Crystal & Space group & Case & Method & Largest spin moment on one atom [μB] & Energy relative to the unstrained cell [meV/atom] & Mean in-plane stress, positive in tension [GPa] \\
\hline
ZnCuS$_2$O$_8$ & C2/m, No. 12 & +2.25% biaxial strain in the (001) plane, other dimensions held & HSE06 & 0.817 & 6.737 & 3.984 \\